First-principles data

Heusler AlPd2Zr (space group Fm-3m) was studied in DFT-PBEsol, where its softest optical mode frequency at q = 0 (negative if unstable) equals 69.98 1/cm.
H4SnAs2F2 (space group C2/m) was studied in DFT (LDA), where its density of states N(E) averaged over approximately EF ± 0.2 eV equals 0.025 states/eV per atom.
Rh2ZnGe (space group P4/mmm) was studied in SCAN, where its mean atomic volume equals 13 Å^3/atom.
Within rSCAN, B2NP (space group Pmc21) (+3.6% biaxial strain in the (001) plane, other dimensions held) is found to have a total energy per atom referenced to zero strain of 40.83 meV/atom and a direction-averaged in-plane stress σip (positive for tension) of 19.71 GPa.
Within DFT (LDA), B5Bi2As2Sb (space group R3m) is found to have a hole conductivity effective mass (directional harmonic mean) of 0.205 m0.
Zr2Hf2N3 (space group I4/mmm) was studied in optB86b-vdW, where its density of states N(E) averaged over approximately EF ± 0.2 eV equals 0.473 states/eV per atom.
Within PET-MAD-S 1.6+D3(BJ) (machine-learned potential), Li2RbF3 (space group I4/mmm) is found to have a bulk modulus B0 of 54 GPa.
Nb4WTa (space group Cmmm) was studied in DFT-r2SCAN, where its bulk modulus B0 equals 197 GPa.
Mg5CaAs4 (space group P-3m1) was studied in DFT-HSE06, where its calculated E_gap equals 1.7 eV.
W2VN3 (space group P-62c) was studied in DFT-r2SCAN (remark: doubtful: the cell and its end members may not have kept one structure), where its enthalpy of mixing ΔH_mix from the P-6m2 end members WN and VN equals -86.18 meV/atom.
Within BLYP, zinc dioxide (space group Pa-3) is found to have a mean atomic volume of 10 Å^3/atom.
AlRhIrTa (space group I-4m2) was studied in DFT-PBEsol, where its ⟨ρλ⟩ (orientational average) equals 24.18 10⁻¹⁶ Ω m², its resistivity–mean free path product in the basal plane equals 39.23 10⁻¹⁶ Ω m², its ρλ product along [001] equals 13.68 10⁻¹⁶ Ω m², its Poisson's ratio (Voigt–Reuss–Hill average) equals 0.341, its vL (polycrystal) equals 5.167 km s⁻¹ and its transverse sound velocity vt of the polycrystalline aggregate equals 2.539 km s⁻¹.
In4PdNi3 (space group Im-3m) was studied in DFT-HSE06 (remark: without LO-TO splitting), where its highest-frequency Γ mode without LO–TO splitting equals 205 1/cm.
Within DFT-HSE06, GaAl3N2P2 (space group P3m1) is found to have a softest optical mode frequency at q = 0 (negative if unstable) of 82.76 1/cm.
GaAlBaSiSe6 (space group P1) was studied in DFT-r2SCAN, where its effective mass of electrons equals 0.44 m0.
BaCaSb (space group I4/mmm) was studied in PET-OMat-S (machine-learned potential), where its max. Γ phonon freq. (computed cell) equals 203.6 1/cm.
Within SCAN+rVV10, magnesium metasilicate post-perovskite (space group Cmcm) (under uniaxial strain of +2% in the [010] direction) is found to have a total energy per atom referenced to zero strain of 3.926 meV/atom and a uniaxial stress (tension positive) of 8.259 GPa.
InAgAu4 (space group C2/m) (+1.6% strain along the [001] axis, no transverse cell relaxation) was studied in DFT-PBEsol, where its density of states N(E) averaged over approximately EF ± 0.2 eV equals 0.323 states/eV per atom, its total energy per atom referenced to zero strain equals 2.179 meV/atom and its uniaxial stress (tension positive) equals 2.449 GPa.
Si3Ge2Sn (space group I-4m2) (under uniaxial strain of -1.2% in the [001] direction) was studied in DFT-PBEsol (remark: doubtful: the gap is so narrow that the bands may be crossed or inverted), where its calculated direct band gap equals 0.079 eV.
HfK2Cl4Br2 (space group I4/m) was studied in DFT-PBEsol (remark: doubtful), where its effective mass of electrons equals 1.86 m0.
In2Zn6N (space group Fm-3m) was studied in PET-OMat-S (machine-learned potential), where its mean atomic volume equals 17 Å^3/atom.
BiCu4 (space group I4/m) was studied in MACE-MPA-0 (machine-learned potential), where its softest optical mode frequency at q = 0 (negative if unstable) equals 83.36 1/cm.
Within PET-OMat-S (machine-learned potential), Cu2NiBa (space group R3m) is found to have a bulk modulus B0 of 55 GPa.
Within PET-OMat-S (machine-learned potential), Al2NP (space group P-4m2) (remark: without LO-TO splitting) is found to have a highest-frequency Γ mode without LO–TO splitting of 589 1/cm.